{"compound": "monoclinic niobium(IV) oxide", "space_group": "P21/c", "method": "DFT (r2SCAN)", "band edge's slope at 300 K (conduction edge at a fixed lattice) [meV/K]": 0.06, "band edge's zero point shift (conduction edge at a fixed lattice) [meV]": -30, "band edge's shift at 300 K (conduction edge at a fixed lattice) [meV]": -15}
{"compound": "monoclinic CA2", "space_group": "C2/c", "method": "DFT (r2SCAN)", "band edge's slope at 300 K (conduction edge at a fixed lattice) [meV/K]": -0.37, "band edge's zero point shift (conduction edge at a fixed lattice) [meV]": -227, "band edge's shift at 300 K (conduction edge at a fixed lattice) [meV]": -290}